Formula	Symmetry	Method	Remark	Result
TiTaCoAl5	P4/mmm	r²SCAN	not the ground state	net magnetization 0.43 μ_B/atom
tetragonal K2NaAgO2	P-4m2, #115	HSE06	doubtful: it includes the strain energy of another functional's geometry	energy relative to the composition-weighted average of KNaO and KAgO in their P4/nmm forms -4.052 meV per atom
monoclinic Sr2HfSnO6	C2/m, #12	MACE-MPA-0 (machine-learned potential)	without LO-TO splitting	highest Γ-point phonon frequency 734 cm-1
orthorhombic ordered Y2Se1.5S1.5	Pmc2_1, #26	TM	-	electron band mass 0.39 mₑ